Calculated properties

When an In atom (neighbours O at 2.09, 2.17, 2.19, 2.32, 2.34 and 2.38 Å; nearest metal Ga at 2.99 Å; 5.09 Å from the defect) at an O vacancy holding one H (charge 0; as H on metal; the missing O was bonded to 2 In and 1 Zn; nearest metals Zn at 1.7 Å, In at 2.3 Å, In at 2.4 Å, Ga at 3.2 Å and Ga at 3.7 Å) in low-density amorphous InGaZnO₄ (4.75 g/cm³) is calculated with LAK on r²SCAN geometries (remark: a learned potential made the glass; this form is never the stable one in HSE06), the s-orbital spin population in the atom's PAW sphere is 0.005 electrons, the spin-up minus spin-down p occupancy of the atom's PAW sphere is 0.004 electrons and the atomic d spin population ρ_d within the PAW radius is 0.001 electrons.